DFT-r2SCAN predicts that Y2Cu3AgAl4 (P-4m2, no. 115) (remark: metallic, and in good metals electrons carry most of the heat) has a Pugh's ratio B/G of 2.23, a longitudinal sound velocity of 5.36 km/s, a shear wave velocity of 2.84 km/s, an average sound velocity of 3.17 km/s, a Debye temperature TD of 362 K and a minimum lattice contribution to the thermal conductivity of 0.90 W/m·K.
r2SCAN+rVV10 gives La4SbAsTe2 (P2/m, no. 10) a C46 of 22.7 GPa.